Calculated properties

## tetragonal K2LiSi2V (#115)
LAK results
volume: 25 Å³/atom

## cubic Rb2Sn2Te3 (#199)
r2SCAN meta-GGA results
volume: 50 Å³/atom

## EuCuIn4 (Cmcm)
r2SCAN meta-GGA results
formation energy: -0.4 eV/atom

## monoclinic AgAuSe3Si (#9), temperature: 600, bands: hse06, carriers: electrons, doping: 19
strained cells' stresses (r2SCAN) results
longitudinal modulus, as AMSET was given it: 41 GPa

## hexagonal Ga3N4Sc (#186), temperature: 300
Boltzmann equation in r2SCAN results
mean lattice thermal conductivity at 300 K by the Boltzmann equation in r2SCAN: 55.00 W/(m K)
lattice thermal conductivity in r2SCAN at 300 K in the worst direction: 51.0 W/(m K)
ratio of the best direction's lattice thermal conductivity to the worst's at 300 K by the Boltzmann equation in r2SCAN: 1.21
mean width of the phonons, as a share of their frequency, at 300 K by the Boltzmann equation in r2SCAN: 0.44 %
share of the lattice thermal conductivity that is tunnelling between modes at 300 K by the Boltzmann equation in r2SCAN: 0.53 %

## (SF3)(BF4) (P-3), (0001) surface
r2SCAN+rVV10 results
surface energy: 0.1 J/m2

## monoclinic GaHfNbO6 (#7)
Meep, on r2SCAN with the gap of HSE06 results
wire-grid extinction ratio at 193 nm: 34.2 dB
wire-grid transmittance at 193 nm: 23 %

## orthorhombic BeTe2Zn (#33)
HSE06 hybrid DFT results
calculated band gap: 2.7 eV

## cubic LuMgNi2 (#225)
r2SCAN meta-GGA results
density: 8.30 g/cm³
energy above competing phases: 93 meV/atom
cohesive energy: 4.07 eV/atom
states at Fermi level: 0.65 per eV per atom

## orthorhombic La4O4SSe2 (#38)
r2SCAN meta-GGA results
bulk modulus: 83 GPa

## trigonal In2O9Sc4 (#165)
HSE06 hybrid DFT results
calculated band gap: 5.4 eV

## orthorhombic GaPt4Zn3 (#47)
optB86b-vdW results
density: 15.05 g/cm³
energy above competing phases: 19 meV/atom
states at Fermi level: 0.21 per eV per atom

## rhombohedral AsCu3Re6S7Te3Zn (#161)
MPB, on r2SCAN with the gap of HSE06 results
least pitch of two waveguides at 1310 nm: 871 nm

## orthorhombic HgMg2Te3 (#43), temperature: 900, bands: hse06, carriers: holes, doping: 19
strained cells' levels (r2SCAN, without spin-orbit coupling) results
holes' deformation potential: 1.4 eV

## tetragonal As4CdGeSiZn (#82)
r2SCAN meta-GGA results
formation energy: -0.2 eV/atom

## rhombohedral Ca3I2LaS3Se2Y2 (#160)
r2SCAN+rVV10 results
density: 4.53 g/cm³
energy above competing phases: 58 meV/atom
cohesive energy: 5.03 eV/atom
states at Fermi level: 0.26 per eV per atom

## triclinic Bi3NaS5 (#2)
a fit to the RPA's screening (on r2SCAN's bands) results
inverse range of the screening: 1.17 Å⁻¹

## tetragonal Al4Co3Pt (#123)
r2SCAN meta-GGA results
volume: 12 Å³/atom

## orthorhombic CrLaSc2Te6 (#36)
HSE06 hybrid DFT results
density: 5.22 g/cm³
energy above competing phases: 33 meV/atom

## orthorhombic DyHf3Ir2 (#26)
r2SCAN, for the best-conducting or the mean polarisation results
remark: above a zero of ε1 at 1.19 eV that is too damped to count
energy of the lowest plasmon for the best-conducting or the mean polarisation: 15.20 eV

## orthorhombic Cs2Te3Ti (#63), (311) surface
r2SCAN+rVV10 results
surface energy: 0.2 J/m2

## LiBeSb (P63mc)
HSE06 hybrid DFT results
assured density-of-states mass of the electrons in HSE06: 1.39 mₑ
least vertical distance from the electrons' band to the next, near its edge, in HSE06, up to 5 eV: 0.63 eV
limited density-of-states mass of the electrons in HSE06: 1.39 mₑ

## trigonal O12Rb2TeW3 (#159), (10-12) surface
r2SCAN meta-GGA results
surface energy: 0.5 J/m2

## CoGaAl2 (Cmcm)
r2SCAN meta-GGA results
bulk modulus: 121 GPa